Simulation summary

Crystal	Space group	Case	Functional	Remark	Result
Ge1 O6 Ti2(001) surface	No. 136	17.6 Å slab	r2SCAN	-	electron affinity 4.37 eV
Bi5 S2 Sb1 Te7	No. 8	2D form, 1 monolayer	rVV10	-	ionization potential 5.61 eV
Mg2 Zn1 Zr2	No. 139	-	PBEsol	-	elastic constant C33 86.85 GPa; elastic constant C44 60.17 GPa; Poisson's ratio (Hill average) 0.288; longitudinal speed of sound in a polycrystal 4.889 km/s; transverse speed of sound in a polycrystal 2.666 km/s; elastic Debye temperature 325.8 K
Cs1 F4 Fe1	No. 57	Co_Fe, x_Co = 25%	HSE06	not the ground state; doubtful	computed widest gap near the Fermi level 3.346 eV
4Hb-TaSe2	-	Sc_Ta (site 1 of 2), 1 out of 16	HSE06+D3(BJ)	doubtful: the cells may differ in a second way, such as a distortion that only some of them made, so their differences needn't come from the stated change	substitution energy -2.27 eV
Cd1 Li1 P1 Se4(100) surface	No. 82	9.3 Å slab	HSE06	-	computed band gap 2.97 eV
HfMn5O6	P-6	-	HSE03	not the ground state	computed band gap 0.00 eV
Ni7 Si1	No. 225	neutral C_i, 32-atom host supercell	r2SCAN	-	density of states within about 0.4 eV of the Fermi level 0.905 states/eV per atom; spin polarisation near the Fermi level -53.47 %; largest spin moment on one atom 0.846 μB
Ag2 Ga4 Sc3(010) surface	No. 12	8.8 Å slab	HSE06	-	work function 4.15 eV
Bi2 Ca1 O8 Ru1	No. 10	neutral Ca_Bi, 24-atom host supercell	HSE12+SOC	-	density of states within about 0.4 eV of the Fermi level 0.106 states/eV per atom
FePdP	P4/nmm	(100) surface, 7.2 Å film	r2SCAN	-	computed band gap 0.00 eV
Sc10Ge4N3	I4/mmm	F substituting for N (site 1 of 2), 1 in 6	r2SCAN	-	density of states within about 0.4 eV of the Fermi level 0.671 states/eV per atom
ordered Mg0.2Cd0.8Se	No. 8	-	PET-OMat-S+D3(BJ) (machine-learned potential)	-	volume 28.1 Å³ per atom
Ni1 V7	No. 229	-	HSE06	-	density of states within about 0.4 eV of the Fermi level 0.930 states/eV per atom
La2Rh	R-3m	(11-20) surface, 8.5 Å film	optPBE-vdW	doubtful: it includes the strain energy of another functional's geometry	surface energy 0.98 J/m²
Cs2MoOF5	-	(100) film, about 10 Å thick ({110} on the underlying cubic axes)	SOGGA	-	electron affinity 3.37 eV